According to PBEsol, VCuCd2 (P4/mmm) has a total magnetic moment per atom of 0.00 Bohr magnetons per atom.

At the r2SCAN level, ZrBa<sub>2</sub>S<sub>2</sub>Te<sub>2</sub> (I4/mmm, No. 139) (-1.5% uniaxial strain along [001]) shows a volume per atom of 31.6 Å³/atom.

According to PET-MAD-S 1.6 (machine-learned potential), La4Li4SiGe3 (C2) has a G<sub>H</sub> of 23.83 GPa, a polycrystalline Young's modulus (Hill) of 61.66 GPa, a ν (Hill average) of 0.294, a longitudinal sound velocity v<sub>l</sub> (polycrystalline) of 4.073 km s⁻¹, an aggregate shear-wave velocity V<sub>S</sub> of 2.200 km s⁻¹ and a Debye temperature derived from elastic moduli of 255.9 K.

According to PET-OMAD-S (machine-learned potential), InGaAl5As7 (R3m) (on the lattice of InGaAl5P7) has a G<sub>H</sub> of 31.43 GPa, a polycrystalline Young's modulus (Hill) of 85.80 GPa, an elastic constant C<sub>11</sub> of 155.6 GPa, an elastic constant C<sub>12</sub> of 85.15 GPa, an elastic constant C<sub>13</sub> of 75.35 GPa and an elastic constant C<sub>33</sub> of 170.2 GPa.

At the evGW@r2SCAN level, Y<sub>2</sub>LaO<sub>4</sub>I (P4/mmm, No. 123) (on the lattice of LaBi2O4I) shows a calculated minimum direct band gap of 3.751 eV.

According to HLE17, NaGaTe2 (#115) ((001) biaxial strain, ε = +0.5%) has a strong-absorption onset (α = 10 μm⁻¹) of 2.692 eV, a 589 nm reflectivity of 21.27 %, an index of refraction at 589 nm of 2.705, an extinction coefficient at 589 nm of 0.125, an index of refraction at 193 nm of 2.227 and an extinction coefficient at 193 nm of 1.556.

According to PBEsol, ordered RbPbP<sub>0.5</sub>As<sub>0.5</sub> (P3m1, No. 156) has a calculated minimum direct band gap of 0.702 eV.

According to HSE06+D3(BJ), CH<sub>7</sub>F<sub>5</sub>N<sub>6</sub>O<sub>2</sub>S (P-1, No. 2) has a m<sub>e</sub>* of 6.28 mₑ.

According to PBEsol, Ag<sub>3</sub>Ni<sub>2</sub>Y<sub>3</sub> (P-62m, No. 189) (-2% biaxial strain in the (0001) plane) has a strain-induced change in total energy of 6.371 meV per atom and an avg. in-plane stress (+ = tension) of -2.385 GPa.

At the r2SCAN level, ScTi<sub>2</sub>N (P6<sub>3</sub>/mmc, No. 194) shows a DOS within ~0.2 eV of E<sub>F</sub> of 1.026 states/eV per atom.

At the PBEsol level, AlZr<sub>3</sub>O (Cmcm, No. 63) (+1% biaxial strain in the (001) plane) shows a DOS within ~0.2 eV of E<sub>F</sub> of 0.565 states/eV per atom, a strain-induced change in total energy of 2.556 meV per atom and an avg. in-plane stress (+ = tension) of 2.462 GPa.

At the PBEsol level, germanium(IV) selenide (I-42d, No. 122) (+2.4% biaxial strain in the (001) plane) shows a hole effective mass m<sub>h</sub>* harmonically averaged over directions of 0.410 mₑ, a strain-induced change in total energy of 0.516 meV per atom and an avg. in-plane stress (+ = tension) of 0.239 GPa.